Crystal  Case  Theory  Remark  Segregation energy ΔE_seg from a bulk Ir substitutional site (negative if bound) [eV]
Mg solute at the Σ3 (112)[1-10] STGB in fcc Ir  Ir substitutional site, 0.5 Å off the boundary plane, 1 solute/0.72 nm²  r²SCAN  this method missed its lab check  0.05